Calculated properties

tetragonal molybdenum digermanide ((001)-plane biaxial strain: -0.5%) was studied in DFT (PBEsol), where its a-axis lattice constant equals 3.282 Å, its c equals 8.213 Å, its mass density equals 9.055 g/cm3, its mean nearest-neighbour (NN) spacing equals 2.667 Å, its shortest Mo nearest-neighbour distance equals 2.676 Å and its longest Mo bond length in the first coordination shell equals 2.775 Å. As measured, unstrained MoGe2 (β, I4/mmm) has a = 3.313, c = 8.195 Å (X-ray diffraction). As measured, unstrained MoGe2 (β, MoSi2 type, I4/mmm) has a density of 8.91 g/cm³ (X-ray).